r²SCAN predicts that SrZr₄(PO₄)₆ (#148) has a hole mass (in the ab plane) of 24 m_e and a hole mass (along c) of 18 m_e.
r²SCAN gives Cs₂BaAs₂O₆ (#12) a hole mass (at 3° from c) of 1.1 m_e, a hole mass (along b) of 1.7 m_e and a hole mass (at 3° from the normal to the bc plane) of 6.0 m_e.
r2SCAN+U gives BaNd2CoO5 (Immm) a hole mass (along a) of 2.2 m_e, a hole mass (along c) of 12 m_e and a hole mass (along b) of 34 m_e.
r²SCAN predicts that PbYbF₅ (#15) has a hole mass (at 4° from [101]) of 45 m_e and a hole mass (at 12° from [10−1]) of 48 m_e.
r2SCAN+rVV10 predicts that CsSrBr₃ (#62) has a hole mass (along b) of 4.8 m_e, a hole mass (along c) of 7.1 m_e and a hole mass (along a) of 8.6 m_e.
r2SCAN+rVV10 gives C₁₃H₁₅N₃O₃ (#9) a hole mass (at 22° from [10−1]) of 7.2 m_e, a hole mass (along b) of 16 m_e and a hole mass (at 3° from [101]) of 38 m_e.
r2SCAN+rVV10 predicts that NbSeI₃ (#15) has a hole mass (at 16° from a) of 1.4 m_e, a hole mass (at 16° from the normal to the ab plane) of 3.0 m_e and a hole mass (along b) of 9.2 m_e.
r2SCAN+rVV10 predicts that Sr₂Cu₂ThSe₅ (#12) has a hole mass (along b) of 0.80 m_e, a hole mass (at 7° from a) of 1.2 m_e and a hole mass (at 7° from the normal to the ab plane) of 3.0 m_e.
r²SCAN predicts that Cs₂PbGeO₄ (#59) has a hole mass (along b) of 0.40 m_e, a hole mass (along c) of 24 m_e and a hole mass (along a) of 25 m_e.
r²SCAN gives K2SnF8 (C2/m) a hole mass (along b) of 8.9 m_e and a hole mass (at 20° from the normal to the bc plane) of 9.0 m_e.
r2SCAN+U predicts that MnP3O9 (P212121) has a hole mass (along c) of 4.0 m_e and a hole mass (along a) of 8.3 m_e.
r²SCAN gives RuSi₂ (#64) a hole mass (along a) of 0.17 m_e, a hole mass (along c) of 0.22 m_e and a hole mass (along b) of 0.22 m_e.
r²SCAN predicts that TlPtF₆ (#148) has a hole mass (in the ab plane) of 19 m_e.
r2SCAN+U gives NaSrCrF₆ (#14) a hole mass (at 9° from [101]) of 42 m_e and a hole mass (along b) of 46 m_e.
r²SCAN predicts that LiCrSnS4 (Imma) has a hole mass (along a) of 1.1 m_e, a hole mass (along c) of 7.6 m_e and a hole mass (along b) of 19 m_e.
r²SCAN predicts that CsO₃ (#14) has a hole mass (at 14° from [101]) of 16 m_e, a hole mass (along b) of 20 m_e and a hole mass (at 6° from [10−1]) of 28 m_e.
r²SCAN gives CaCoN (P4/mmm) a hole mass (in the ab plane) of 0.11 m_e and a hole mass (along c) of 5.4 m_e.
r2SCAN+rVV10 predicts that CdZnTeSe (#160) has a hole mass (in the ab plane) of 0.38 m_e and a hole mass (along c) of 1.6 m_e.
r2SCAN+rVV10 predicts that Li3BiI6 (C2) has a hole mass (at 7° from a) of 0.78 m_e, a hole mass (at 7° from the normal to the ab plane) of 1.1 m_e and a hole mass (along b) of 1.6 m_e.
r²SCAN predicts that Na2InAlF6 (R3) has a hole mass (in the ab plane) of 4.2 m_e and a hole mass (along c) of 24 m_e.
r²SCAN predicts that KTlF₄ (#144) has a hole mass (in the ab plane) of 42 m_e.
r2SCAN+U+rVV10 gives AgFe2Br8 (C2/m) a hole mass (along b) of 2.0 m_e and a hole mass (at 16° from [10−1]) of 13 m_e.
r²SCAN predicts that Pb2ScSbO6 (C2/c) has a hole mass (at 3° from [10−1]) of 0.97 m_e, a hole mass (along b) of 1.1 m_e and a hole mass (at 3° from [101]) of 1.5 m_e.
r²SCAN predicts that Be₂SnSiP₄ (#82) has a hole mass (in the ab plane) of 0.33 m_e and a hole mass (along c) of 0.40 m_e.